First-principles data

compound; symmetry; system; method; remark; result; observed
ThCd2; P6/mmm; In substituting for Cd, 16.7% In; hybrid DFT (HSE06); -; electronic density of states near the Fermi level (within about 0.4 eV) 0.619 states/eV per atom; -
Na2CN2; C2/m; (100) surface plane, 11.8 Å thick film; DFT (r2SCAN); -; CBM depth below vacuum 1.33 eV; -
Ta8Sn; I4/mmm; (110) surface plane, 20.8 Å thick film; MS-B86bl; -; workfunction 4.74 eV; -
Ba3CaFe2O9; P-3m1; neutral Ca-on-Fe antisite, 30-atom cell; DD-PBE0; doubtful: the moment doesn't fit the electron count, so bands are partly filled on this k-mesh; "calculated E_LUMO − E_HOMO 0.000 eV; net spin magnetic moment per cell 3 Bohr magnetons; maximum spin magnetic moment on a single atom 2.438 Bohr magnetons"; -
MnSnSe4; C2/m; sheet, 2 layers; optB86b-vdW; -; "electronic density of states near the Fermi level (within about 0.2 eV) 0.322 states/eV per atom; spin polarization near the Fermi level 11.15 %; maximum spin magnetic moment on a single atom 2.996 Bohr magnetons"; -
MnCo4Al5; P4/mmm; (110) surface plane, 8.0 Å thick film; DFT (r2SCAN); -; "electronic density of states near the Fermi level (within about 0.2 eV) 0.408 states/eV per atom; spin polarization near the Fermi level -16.86 %; maximum spin magnetic moment on a single atom 3.830 Bohr magnetons"; -
Sc2FeAl4Si2; I4/mmm; V(Sc)^0 defect, simulation box of 36 atoms; DFT-PBEsol; doubtful: it relaxed to a cell whose proportions differ from the given one's by over 8%; electronic density of states near the Fermi level (within about 0.4 eV) 0.464 states/eV per atom; -
ordered Mg0.5Zn0.5S; Pnma; (100) surface plane, 9.4 Å thick film; mBEEF; -; E_vac − E_VBM 6.14 eV; -
matlockite-type BaFI; P4/nmm; (100) surface, 6.9 Å film; DFT-PBEsol; -; E_vac − E_VBM 4.83 eV; -
In2Ga2AlAs5; I-4m2; V(As)^0 defect (next to 2 Ga and 2 In), relative to the pure elements, supercell of 30 atoms; r2SCAN+D4; -; formation energy 3.06 eV; -
Ga3AlN2P2; P1; V(P)^0 defect (site 4 of 4), relative to the pure elements, supercell of 32 atoms; r2SCAN+D4; -; formation energy 2.66 eV; -
LaRuSn3; I4mm; (100) surface plane, 9.5 Å thick film; optPBE-vdW; -; calculated band gap 0.00 eV; bulk LaRuSn3 (Pr3Rh4Sn13 type, Pm-3n): band gap 0 eV (a metal, no gap)
TiNiGa; P-62m; (10-10) surface, 5.8 Å film; DFT (r2SCAN); -; workfunction 4.26 eV; -
In6AlSb7; P1; V(In)^0 defect (site 2 of 6), relative to the pure elements, supercell of 28 atoms; DFT-PBEsol; doubtful; formation energy 2.29 eV; -
ordered Al2Se0.5S2.5; Cm; -; rVV10; -; B0 43 GPa; -
Pd2In; C2/m; -; DFT (r2SCAN); -; "a-axis length 8.665 angstrom; b-axis lattice constant 4.131 angstrom; length of lattice vector c 5.672 angstrom; density ρ 11.00 g/cc; mean NN distance 2.755 angstrom; conventional unit cell angle β 102.9 °"; -
Ba2As; -; (100) film, approximately 10 Å thick, with La on the outermost Ba sites; hybrid DFT (HSE06); doubtful: this k-mesh is coarse for a metal; workfunction 2.11 eV; -
UNi4Zn; F-43m; Co substituting for Ni, 1 in 16; DFT (r2SCAN); -; ΔE_sub 0.38 eV; -
Au8In; C2/m; (100) surface plane, 12.9 Å thick film; DFT (r2SCAN); -; specific surface energy 0.97 J/m²; -
ordered Ta0.75Nb0.25C; R-3m; Ti(Ta) defect (site 3 of 3), 5.56% Ti substitution; DFT (r2SCAN); -; "a-axis length 3.154 angstrom; length of lattice vector c 61.86 angstrom; average distance from the impurity site to the 6 nearest atoms 2.212 angstrom; atomic volume change ΔΩ/Ω0 -0.314 %"; -
Fe5Co2Ni; I4/mmm; V(Ni)^0 defect, simulation box of 32 atoms; DFT-PBEsol; -; "average outward breathing displacement of the defect's nearest neighbours -0.096 angstrom; greatest distance moved by any host atom 0.096 angstrom"; -
MgPb2SnTe4; P2/m; Mg(i)^0 defect, relative to the pure elements, supercell of 32 atoms; rVV10; doubtful: it includes the strain energy of another functional's geometry; formation energy 1.19 eV; -
Cu2Au3Sn; P1; -; PET-OMAD-S (machine-learned potential); -; "Hill-averaged shear modulus GH 18.19 GPa; VRH Young's modulus 51.99 GPa; frequency of the highest optical mode at Γ in the computed cell 216.2 cm-1; Poisson's ratio (Voigt–Reuss–Hill average) 0.429; isotropic aggregate VP 3.195 km/s; transverse acoustic velocity vT in polycrystalline form 1.128 km/s"; -
SnAs; -; P(As) defect in a sheet, 1 out of 18; hybrid DFT (HSE06); -; ΔE_sub 0.20 eV; -